First-principles data

We ran r2SCAN on ScAsS (P4/nmm) and found that its lowest antisite pair formation energy is 3.81 eV.

When Ir3Fe5 (Cmmm) is calculated with r2SCAN, the lowest antisite pair formation energy is 0.10 eV.